Computed values

Task: estimate the PBE+U result for Li$_{2}$CoVF$_{7}$ (space group Imma).
Answer: atomic volume 12.3 Å^3/atom